DFT results

[TASK] orthorhombic CCdTS [No. 42]: calculated bandgap energy = 0.82 eV [measured: Cu2CdSnS4 (stannite, I-42m): band gap = 1.24 eV (300 K, direct, average or recommended value)]